Computed values

[optB88-vdW] LaZnSi in P4/nmm, no. 129: average volume per atom = 23.1 A^3/atom
[DFT (PBEsol)] Zr₄AgAu₃Zn₄ in Imm2, no. 44: longitudinal sound velocity v_l (polycrystalline) = 4.404 km s⁻¹, polycrystalline shear wave velocity = 2.282 km s⁻¹, Debye temperature Θ_D from the average sound velocity = 294.7 K
[SevenNet-0 (machine-learned potential)] tetragonal silver indium sulfide, ε_[100] = -1%, uniaxial: E_strain = 0.181 meV atom⁻¹, σ (uniaxial, tension positive) = -0.226 GPa
[HSE06+D3(BJ)] AuAlS₂ in Pccm, no. 49: computed minimum direct band gap = 2.580 eV, harmonic mean of the directional hole effective masses = 0.305 m₀
[DD-r2SCANH] MgGa4O7 in C2/c, at 6 GPa: computed minimum direct band gap = 6.429 eV
[r2SCAN0] KNa₂P in Pmmn, no. 59: computed energy gap = 1.78 eV
[PBEsol+DMFT] V₄C₂AsSe in P6̄m2, no. 187, fixed Ti₄C₂AsSe cell: maximum long-time d-shell magnetic moment in the paramagnetic phase = 0.391 μB, maximum short-time (τ = 0) d-shell moment = 1.864 μB, quasiparticle mass enhancement factor m*/m_b = 1.356
[vdW-DF2] SrCaHf2N4 in P4mm (remark: without LO-TO splitting): highest phonon wavenumber at q = 0 (without LO–TO splitting) = 715 cm^-1